Calculated properties

formula  space group  case  theory  result
Li10Mg3Zn7N10  P-4m2  V_N defect  the study of a defect in HSE06 (with r²SCAN's lattice and size correction)  energy distance from the anion vacancy's deepest charge transition level to the closer band edge with the HSE06 hybrid functional 0.34 eV
La4Ga6O15  Ima2  O vacancy  the study of a defect in HSE06 (with r²SCAN's lattice and size correction)  energy distance from the anion vacancy's deepest charge transition level to the closer band edge with the HSE06 hybrid functional 0.93 eV; HSE06 donor charge transition level below the conduction band minimum 0.93 eV
Sb2OSe2  C2/m  V_Se defect  the study of a defect in HSE06 (with r²SCAN+rVV10's lattice and size correction)  energy distance from the anion vacancy's deepest charge transition level to the closer band edge with the HSE06 hybrid functional 0.45 eV; HSE06 donor charge transition level below the conduction band minimum 0.45 eV
Sb2As2OSe2S3  P21  S vacancy  the study of a defect in HSE06 (with r²SCAN+rVV10's lattice and size correction)  energy distance from the anion vacancy's deepest charge transition level to the closer band edge with the HSE06 hybrid functional 0.70 eV
ramsdellite TiO2  Pnma  O vacancy  the study of a defect in HSE06 (with r²SCAN's lattice and size correction)  energy distance from the anion vacancy's deepest charge transition level to the closer band edge with the HSE06 hybrid functional 0.62 eV